Calculated properties

SevenNet-0 (machine-learned potential) run on EuCo4P3 (space group P4/mmm), on the lattice of EuCu4P3 finished: elastic constant C44 = 25.54 GPa, Poisson's ratio (Hill average) = 0.231, longitudinal speed of sound in a polycrystal = 2.915 km/s, transverse speed of sound in a polycrystal = 1.723 km/s, elastic Debye temperature = 229.8 K
HSE12s+SOC run on In7Te (space group #225), under uniaxial strain of +1.6% in the [111] direction, other dimensions fixed finished: theoretical band gap = 0.00 eV
rev-vdW-DF2 run on Pd3Se2 (space group #155) (remark: without LO-TO splitting) finished: highest zone-center phonon = 216 cm-1
HSE06 hybrid DFT run on Mo3Pt2NiSi3 (space group P3m1) finished: density of states within about 0.2 eV of the Fermi level = 0.345 states/eV per atom, shear modulus (Hill average) = 36.22 GPa, Young's modulus (Hill average) = 102.4 GPa, elastic constant C11 = 240.0 GPa, elastic constant C12 = 199.9 GPa, elastic constant C13 = 152.0 GPa